Calculated properties

## 4H-SiC (P63mc), Ge on Si's site next to S on C's site, on the hexagonal site of C and the hexagonal site of Si, net spin 1 μB at charge +1 and 0 μB at charge 0
HSE results
remark: the pair isn't bound at some charges
ΔQ in the one-dimensional configuration coordinate diagram (+1/0): 1.22 amu^½ Å
ΔR_max between charge states +1 and 0: 0.18 Å

## fluorinated m-ZrO2(-111), F areal density 18.0 × 10¹⁴ cm⁻², reaction ZrCl2* + F* + HCl(g) → ZrCl3* + HF(g) at a top Zr atom (originally bonded to 6 F; already out on the surface, 6.4 Å from its lattice site), reconstructed surface, 1.33 nm² cell
r2SCAN+rVV10 results
remark: not checked against measurements; the surface has many rebuilt forms, and lower ones may exist; the surface is metastable, as it has a lower form
ΔE_rxn for the ligand-uptake step: 0.25 eV

## amorphous oxide of Ga and Zn in the atomic ratio 2:1, O atom (of a hydroxyl; neighbours Ga at 1.92 Å (which has 4 O), Ga at 1.94 Å (5 O); H at 0.990 Å; 0.99 Å from the defect) at interstitial H (charge +1; as a hydroxyl; nearest metals Ga at 2.4 Å, Ga at 2.4 Å, Ga at 2.6 Å, Ga at 2.9 Å and Ga at 2.9 Å)
HSE06 on r2SCAN geometries results
remark: such values missed their lab check; a learned potential made the glass; includes a lasting rearrangement of the glass
¹⁷O quadrupolar coupling constant C_Q: 6.47 MHz
quadrupole asymmetry parameter η: 0.49

## reaction MoCp(CO)2(NO)* → MoCp(CO)(NO)* + CO* on Mo(321) precovered with 10.8 H per nm², cell cross-section 1.67 nm^2
rev-vdW-DF2 results
Mo-C bond length in the transition state (breaking bond): 3.28 Å
abs(ν_imag) at the TS, rigid slab: 25 cm^-1
q_Bader(ads) at the TS: -3.06 e
ZPE correction to E_a,fwd: -0.02 eV